r²SCAN run on Cu [#225], periodically ordered alloy containing 1 Rh_Cu per 16 Cu lattice sites, charge-neutral Cu15Rh supercell (Im-3m) under uniaxial tensile stress along [110] finished: length of the most stretched Cu–Cu bond at 8.8% tensile strain = 2.794 Å, length of the most stretched Cu–Cu bond at 10% tensile strain = 2.835 Å